| Formula | Symmetry | Case | Method | Root-mean-square displacement of Te along one axis at 298 K by PBEsol [Å] |
|---|---|---|---|---|
| TmScRh2Te2 | P-4m2 | element: Te | PBEsol, harmonic | 0.068 |